{"formula": "YbPt5", "sg": "Cm", "case": "-2% biaxial strain in the (001) plane", "xc": "GGA-PBEsol", "average volume per atom [A^3/atom]": 16.5}
{"formula": "Pt2Ge2TeSe", "sg": "P2_1", "xc": "r²SCAN", "calculated minimum direct band gap [eV]": 0.849}